{"compound": "wurtzite GaN", "space_group": "P6_3mc, hexagonal", "system": "vacancy on the Ga sublattice (VGa), spin state with total moment 2 μB for defect charge -1 and 1 μB for defect charge -2", "method": "HSE06", "mass-weighted displacement ΔQ between charge states -1 and -2 [amu^½ Å]": 1.67, "ΔR_max between charge states -1 and -2 [Å]": 0.10}
{"compound": "monoclinic HfO2", "space_group": "P2_1/c, monoclinic", "system": "S atom occupying an O lattice site (SO), at the O site with 3 Hf neighbors (average distance 2.08 Å), spin moment 0 μB in the +6 charge state and 1 μB in the +5 charge state, with the +6 charge state in a metastable structure", "method": "HISS", "remark": "it has rearranged away from the named sites; the same atoms are lower as another defect; one charge is never the lowest (negative U); an unsure charge correction", "mass-weighted displacement ΔQ between charge states +6 and +5 [amu^½ Å]": 5.90, "ΔR_max between charge states +6 and +5 [Å]": 0.78}
{"compound": "beta-Si3N4", "space_group": "P63/m", "system": "S on N's site, on the N site with 3 Si neighbours at a mean 1.74 Å, net spin 0 μB at charge -1 and 1 μB at charge -2, in a metastable form at charge -1", "method": "HSE06", "remark": "it has rearranged away from the named sites; one charge is never the lowest (negative U)", "mass-weighted displacement ΔQ between charge states -1 and -2 [amu^½ Å]": 3.76, "ΔR_max between charge states -1 and -2 [Å]": 0.49}
{"compound": "ZnGaInO4", "space_group": "P2/m, monoclinic", "system": "Ag atom occupying a Ga lattice site (AgGa), cation-ordered structure, total magnetic moment 1 μB for q = +1 and 0 μB for q = 0", "method": "DD-r²SCAN", "mass-weighted displacement ΔQ between charge states +1 and 0 [amu^½ Å]": 4.41, "ΔR_max between charge states +1 and 0 [Å]": 0.28}
{"compound": "α-quartz SiO2", "space_group": "P3_221, trigonal", "system": "Fe at an interstitial site (Fe_i), μ_tot(q = -1) = 3 μB, μ_tot(q = -2) = 2 μB, q = -2 in a metastable atomic configuration", "method": "HISS", "mass-weighted displacement ΔQ between charge states -1 and -2 [amu^½ Å]": 12.28, "ΔR_max between charge states -1 and -2 [Å]": 0.85}
{"compound": "Si-I", "system": "substitutional Rh (RhSi), spin state with total moment 1 μB for defect charge 0 and 0 μB for defect charge -1", "method": "r²SCAN", "mass-weighted displacement ΔQ between charge states 0 and -1 [amu^½ Å]": 2.23, "ΔR_max between charge states 0 and -1 [Å]": 0.14}
{"compound": "4H-SiC", "space_group": "P63mc", "system": "Cl on C's site, on the hexagonal site of C, net spin 1 μB at charge 0 and 0 μB at charge -1", "method": "DD-r²SCAN", "mass-weighted displacement ΔQ between charge states 0 and -1 [amu^½ Å]": 1.03, "ΔR_max between charge states 0 and -1 [Å]": 0.13}
{"compound": "β-Ga2O3", "space_group": "C2/m, monoclinic", "system": "H at an interstitial site complexed with a vacancy on the O sublattice (H_i–V_O), at the O site with 4 Ga neighbors (average distance 2.01 Å), spin moment 0 μB in the +3 charge state and 1 μB in the +2 charge state, with the +2 charge state in a metastable structure", "method": "DD-r²SCAN", "remark": "one charge is never the lowest (negative U); the pair isn't bound at some charges", "mass-weighted displacement ΔQ between charge states +3 and +2 [amu^½ Å]": 3.55, "ΔR_max between charge states +3 and +2 [Å]": 0.43}